Simulation summary

- GeNbO4 (space group R-3m): GGA-PBE D(E) averaged from about 0.2 eV below to about 0.2 eV above EF 0.271 states/eV per atom
- B2 RhFe, under biaxial strain of -3% in the (001) plane: r2SCAN meta-GGA D(E) averaged from about 0.2 eV below to about 0.2 eV above EF 0.761 states/eV per atom, mean Fermi speed 3.464 10⁵ m/s, spin polarization near EF -75.46 %, largest single-site spin moment (m_max) 3.355 μ_B, elastic strain energy 19.94 meV atom⁻¹, half-trace of the in-plane stress tensor (compression negative) -7.509 GPa [lab value: unstrained RhFe (CsCl type, Pm-3m): ordered moment 3.3 μB (for Fe, antiferromagnetic state, low temperature, near-equiatomic)]
- orthorhombic Ni2GeSi (space group Pmc2_1, No. 26): GGA-PBEsol D(E) averaged from about 0.2 eV below to about 0.2 eV above EF 0.306 states/eV per atom
- CuGaF4 (space group Cmmm): MS2 (remark: doubtful) D(E) averaged from about 0.2 eV below to about 0.2 eV above EF 0.233 states/eV per atom
- In5Sn (space group R32): DFT-LDA D(E) averaged from about 0.2 eV below to about 0.2 eV above EF 0.443 states/eV per atom
- monoclinic Ni2PdFe3 (space group C2/m, No. 12), under biaxial strain of +1% in the (001) plane: WC D(E) averaged from about 0.2 eV below to about 0.2 eV above EF 0.819 states/eV per atom, spin polarization near EF -61.94 %, largest single-site spin moment (m_max) 2.825 μ_B
- monoclinic Co2FeMn (space group P2/m, No. 10), +3% [100] uniaxial strain, lateral dimensions fixed: GGA-PBE (remark: doubtful) D(E) averaged from about 0.2 eV below to about 0.2 eV above EF 0.930 states/eV per atom
- orthorhombic ZnEuGe (space group Immm, No. 71): GGA-PBEsol D(E) averaged from about 0.2 eV below to about 0.2 eV above EF 1.719 states/eV per atom, spin polarization near EF 90.90 %, largest single-site spin moment (m_max) 6.518 μ_B
- orthorhombic SnAgCa2 (space group Amm2, No. 38), under biaxial strain of -1.2% in the (100) plane: revPBE (remark: doubtful: the k-mesh, or the interpolation on it, may be too coarse) D(E) averaged from about 0.2 eV below to about 0.2 eV above EF 0.530 states/eV per atom, mean Fermi speed 4.329 10⁵ m/s
- Ti2PdZn (space group P4/mmm), -3% biaxial strain in the (001) plane, other dimensions held: vdW-DF D(E) averaged from about 0.2 eV below to about 0.2 eV above EF 1.083 states/eV per atom, mean Fermi speed 2.631 10⁵ m/s, elastic strain energy 23.44 meV atom⁻¹, half-trace of the in-plane stress tensor (compression negative) -8.541 GPa
- tetragonal NbZrPbSnO6 (space group P4mm, No. 99), pressurized to 5 GPa: revTPSS (remark: doubtful) D(E) averaged from about 0.2 eV below to about 0.2 eV above EF 0.163 states/eV per atom
- ScTaB2 (space group Pmn21): GGA-PBE D(E) averaged from about 0.2 eV below to about 0.2 eV above EF 0.510 states/eV per atom
- tetragonal CdSnSeTe (space group P4/mmm, No. 123), cell parameters taken from SnGeSeTe: GGA-PBE D(E) averaged from about 0.2 eV below to about 0.2 eV above EF 0.193 states/eV per atom, mean Fermi speed 6.982 10⁵ m/s
- trigonal TaSi2C3 (space group P3m1, No. 156): PW91 D(E) averaged from about 0.2 eV below to about 0.2 eV above EF 0.340 states/eV per atom
- GeTeSe4 (space group Cmmm), at 1.5 GPa: GGA-PBEsol D(E) averaged from about 0.2 eV below to about 0.2 eV above EF 0.585 states/eV per atom
- trigonal Ag2Cl (space group P-3m1, No. 164): PBE+SOC D(E) averaged from about 0.2 eV below to about 0.2 eV above EF 0.160 states/eV per atom, mean Fermi speed 9.220 10⁵ m/s
- HfZrSnS6 (space group P3m1), at 8 GPa: r2SCAN meta-GGA D(E) averaged from about 0.2 eV below to about 0.2 eV above EF 0.437 states/eV per atom
- cubic AlAgLi2 (space group F-43m, No. 216): GGA-PBEsol D(E) averaged from about 0.2 eV below to about 0.2 eV above EF 0.322 states/eV per atom, mean Fermi speed 9.978 10⁵ m/s, G_VRH 30.68 GPa, Hill Young's modulus EH 77.86 GPa, stiffness matrix element C11 74.54 GPa, stiffness matrix element C12 46.96 GPa
- rhombohedral PtCo3GeSi3 (space group R3, No. 146), under biaxial strain of +0.75% in the (11-20) plane: GGA-PBE D(E) averaged from about 0.2 eV below to about 0.2 eV above EF 0.463 states/eV per atom, elastic strain energy 1.210 meV atom⁻¹, half-trace of the in-plane stress tensor (compression negative) 2.160 GPa
- rhombohedral GaInSe3 (space group R32, No. 155): GGA-PBEsol (remark: doubtful) D(E) averaged from about 0.2 eV below to about 0.2 eV above EF 0.026 states/eV per atom
- cubic Ru3ZrC (space group Pm-3m, No. 221): optB88-vdW D(E) averaged from about 0.2 eV below to about 0.2 eV above EF 0.327 states/eV per atom
- Ge3SiC2 (space group P3m1), at 1 GPa: r2SCAN+rVV10 D(E) averaged from about 0.2 eV below to about 0.2 eV above EF 0.265 states/eV per atom
- trigonal MoNbSe3Te (space group P3m1, No. 156): r2SCAN meta-GGA D(E) averaged from about 0.2 eV below to about 0.2 eV above EF 0.600 states/eV per atom
- Sn2Si3 (space group Imm2): PBE+D3(BJ) D(E) averaged from about 0.2 eV below to about 0.2 eV above EF 0.063 states/eV per atom